First-principles data

compound	space group	system	lab value	theory	computed band-gap energy [eV]
monoclinic YGe	P2_1/m	-	YGe (Cmcm): band gap = 0 eV (metallic, no gap)	rev-vdW-DF2	0.00
monoclinic Li2PbGeSe3S	Cm	-	-	hybrid DFT (HSE06)	2.48
CuAuSn	R-3m	on the lattice of CuInSn	-	HSE03	0.00
Cs2K2Mg4SbAs3	I4mm	-	-	hybrid DFT (HSE06)	1.59
In4SnO8	C2/m	-0.8% uniaxial strain along [001]	-	hybrid DFT (HSE06)	2.73
tetragonal CsRbI2	P4/mmm	-	-	DD-r²SCANH	5.94
Ti4MoIr3	I4/mmm	-	-	HISS	0.00
monoclinic HfZrV10	C2/m	+0.8% biaxial strain in the (001) plane	-	r²SCAN+SOC	0.00